Calculated properties

PBEsol gives ordered Ga0.5Al0.5P (Pmm2, No. 25) a cell volume per atom of 20.3 Å3/atom.